First-principles data

## NiGeF4 [C2/c]
PBEsol results
net spin moment: 0.3 μB/atom

## BaEu2Cu6Al3 [C2/m], +1.2% biaxial strain in the (010) plane
HSE06 results
net spin moment: 1.3 μB/atom

## Fe6CoPt2Ni [P4mm], at 5 GPa
TM results
net spin moment: 2.0 μB/atom

## Ba2Mg4CoPt [Amm2], ordered Amm2 structure with 67% unlike-atom pairs
HSE06 results
net spin moment: 0.2 μB/atom

## Ba2LuRuO6 [Fm-3m]
vdW-DF-cx results
net spin moment: 0.3 μB/atom

## SrMn2F6 [P-31m]
LDA+U results
net spin moment: 1.1 μB/atom

## Mn4Pt2CuAg [C222], (001) in-plane biaxial strain of +3%
r2SCAN results
remark: doubtful: the result may have an error that comes from the set-up or the analysis
net spin moment: 0.0 μB/atom

## SrMgCoGa2 [P4/mmm], spins ferromagnetic
mBEEF results
net spin moment: 0.2 μB/atom

## AgFe2SbTe4 [I-42m]
HSE06 results
remark: not the ground state
net spin moment: 1.0 μB/atom

## CoNiCl6 [P-31m]
MS2 results
net spin moment: 0.1 μB/atom

## RuCoSi [P4/nmm]
mBEEF results
net spin moment: 0.3 μB/atom

## MnSbS2Br [C2/m]
WC results
net spin moment: 1.0 μB/atom

## CoNi2Li [P4/mmm]
PBEsol+SOC results
net spin moment: 0.6 μB/atom

## Na3CrO8 [I-42m]
PBEsol results
net spin moment: 0.1 μB/atom

## Co4Pt5Cu [P4/mmm], (001) in-plane biaxial strain of +2%
r2SCAN results
net spin moment: 1.0 μB/atom

## ScFeAl2 [Cmcm], spins antiparallel between neighbouring (001) planes
r2SCAN results
net spin moment: 0.0 μB/atom

## Ag4Co [Ibam], uniaxial ε_[100] = +1.5%, ε_⊥ = 0
optB88-vdW results
net spin moment: 0.3 μB/atom

## FeGe2SeTe2 [Immm]
r2SCAN results
remark: not the ground state
net spin moment: 0.7 μB/atom

## MgVO2 [C2/m]
PBEsol+SOC results
net spin moment: 0.0 μB/atom

## Fe2CoNiGe8 [Immm], (010) in-plane biaxial strain of -0.8%
HSE06 results
net spin moment: 0.1 μB/atom

## Tb2O2Se [I4/mmm]
r2SCAN results
net spin moment: 2.4 μB/atom

## V3Fe2 [P4/mmm]
r2SCAN results
remark: doubtful
net spin moment: 0.3 μB/atom

## YCo2Zn [Pmma]
PBEsol+SOC results
net spin moment: 0.6 μB/atom

## BaCr2GaO8 [P-3], ferromagnetic configuration
TM results
net spin moment: 0.1 μB/atom